Task: estimate the SOGGA result for the Mg_{Li} defect in LiCl2 (space group P-1) (site fraction 1/8) (remark: doubtful: it includes the strain energy of another functional's geometry).
Answer: substitution energy -0.46 eV

Q: What does PET-MAD-S 1.6 (machine-learned potential) give for the Sb_{Au} defect in Au2Nb3 (space group I4/mmm) (site fraction 1/10)?
A: The substitution energy is 0.40 eV.

Task: estimate the r²SCAN+D3(BJ) result for the Te_{S} defect (site 2 of 2) in Al2S2ClBr (space group Cm) (site fraction 1/12).
Answer: substitution energy 1.49 eV

Task: estimate the r2SCAN result for Mn substituting for Nb in Nb (space group Im-3m) (1 in 54) (remark: doubtful).
Answer: substitution energy 0.41 eV

Task: estimate the AM05 result for the Ag_{Nb} defect (5-fold site) in Nb5Ba2O9 (space group P4/mmm) (site fraction 1/10) (remark: doubtful: it includes the strain energy of another functional's geometry).
Answer: substitution energy 3.77 eV

Task: estimate the r2SCAN result for the Na_{Cu} defect in hexagonal delafossite CuScO2 (site fraction 1/8).
Answer: substitution energy -1.23 eV

Q: What does PBEsol give for the Pb_{Sn} defect in NaCl-type tin selenide (site fraction 1/16)?
A: The substitution energy is -0.12 eV.

Q: What does r²SCAN+rVV10 give for the Li_{Zn} defect in zinc peroxide (space group Pa-3) (site fraction 1/16)?
A: The substitution energy is -0.31 eV.

Q: What does r2SCAN give for the Cd_{Sb} defect (4-fold site) in AuPd4La2Sb3 (space group C222) (site fraction 1/9)?
A: The substitution energy is 0.89 eV.

Q: What does HSE06 give for the As_{O} defect (next to 4 Al) in magnesium aluminate (space group Cmcm) (site fraction 1/40)?
A: The substitution energy is 10.91 eV.

Task: estimate the OFR2 result for the Sn_{In} defect in AlInPd4La2 (space group P-3m1) (site fraction 1/4) (remark: doubtful: it includes the strain energy of another functional's geometry).
Answer: substitution energy -0.14 eV

Task: estimate the LDA result for the Bi_{Zr} defect in PbZr2Ba3O9 (space group P-3m1) (site fraction 1/6) (remark: doubtful: it includes the strain energy of another functional's geometry).
Answer: substitution energy 8.34 eV

Task: estimate the PET-OMat-S (machine-learned potential) result for Sb substituting for Se (next to 3 Cu and 1 Si) in Cu2SiSe3 (space group Imm2) (1 in 15).
Answer: substitution energy 1.54 eV

Task: estimate the HSE06 result for the Ga_{Si} defect (site 3 of 5) in Sn3Si5Ge8 (space group Pm) (site fraction 1/10) (remark: doubtful: it includes the strain energy of another functional's geometry).
Answer: substitution energy -0.04 eV

Q: What does BEEF-vdW give for the Ag_{Ga} defect in GaTa2C MAX phase (site fraction 1/8) (remark: doubtful: it includes the strain energy of another functional's geometry)?
A: The substitution energy is 1.16 eV.

Q: What does PET-OMat-S (machine-learned potential) give for the Cd_{Al} defect (7-fold site) in Al3LaGe2 (space group P63/mmc) (site fraction 1/18)?
A: The substitution energy is 0.41 eV.

Task: estimate the LDA result for the Zr_{Ca} defect in Co4CaP2 (space group P42/mnm) (site fraction 1/4) (remark: doubtful: it includes the strain energy of another functional's geometry).
Answer: substitution energy -0.95 eV

Task: estimate the HSE06 result for the Mn_{As} defect (6-fold site) in arsenic triselenide (space group C2/m) (site fraction 1/12) (remark: doubtful: it includes the strain energy of another functional's geometry).
Answer: substitution energy -1.40 eV

Q: What does PET-MAD-S 1.6 (machine-learned potential) give for As substituting for N in delta′-NbN (space group P63/mmc) (1 in 18)?
A: The substitution energy is 4.96 eV.

Q: What does r2SCAN give for the Al_{Mg} defect (site 1 of 3) in Mg5CaAs4 (space group P-3m1) (site fraction 1/35)?
A: The substitution energy is 2.10 eV.

Task: estimate the PBEsol result for the Sb_{Si} defect in Cu2CaBaSi2 (space group P-3m1) (site fraction 1/8) (remark: doubtful).
Answer: substitution energy -0.85 eV

Q: What does r²SCAN+SOC give for the I_{Te} defect (site 1 of 2) in Sn5Te6 (space group C2/m) (site fraction 1/18) (remark: doubtful: it includes the strain energy of another functional's geometry)?
A: The substitution energy is -0.60 eV.

Q: What does PET-MAD-S 1.6 (machine-learned potential) give for Al substituting for Ga (13-fold site) in BaPtPd2Ga4 (space group R-3m) (1 in 16)?
A: The substitution energy is -0.72 eV.

Task: estimate the vdW-DF-C09 result for the P_{O} defect in La2C2N4O (space group C2/c) (site fraction 1/6) (remark: doubtful: it includes the strain energy of another functional's geometry).
Answer: substitution energy 7.75 eV